First-principles data

GaMo$_{4}$Se$_{4}$S$_{4}$ (No. 216) / DFT-r2SCAN / rate of change of the band gap with pressure -8.5 meV/GPa / computed ∂E$_{g}$/∂(ln V) 0.70 eV / computed slope of the minimum direct gap vs. ln(V/V$_{0}$) 0.70 eV / d ln M/d ln V 0.45 / bulk modulus under hydrostatic loading 82.0 GPa